Calculated properties

| Compound | Method | Remark | Hopping rate per path in the easiest direction at 25 °C [s⁻¹] | Hopping rate per path in the easiest direction at 100 °C [s⁻¹] | Hopping rate per path in the easiest direction at 250 °C [s⁻¹] | Hopping rate per path in the easiest direction at 400 °C [s⁻¹] |
|---|---|---|---|---|---|---|
| Hf adatom on Cu(110) | transition-state theory on r2SCAN+rVV10 | this method missed its lab check on barriers; the adatom is metastable, as it's lower once it enters or rearranges the surface; the adatom is partly embedded, or the surface buckles under it; the prefactor is assumed, and may be tenfold off | 1e+09 | 4.8e+09 | 2.9e+10 | 7.8e+10 |